Calculated properties

HSE06 run on tetragonal BaMgAg in #129, (100) surface, film 11.7 angstroms in thickness finished: calculated energy band gap = 0.00 eV